crystal	symmetry	theory	Debye temperature derived from elastic moduli [K]
intermetallic Co2Pt3Mn4	C2/m, No. 12	MACE-MPA-0 (machine-learned potential)	328.7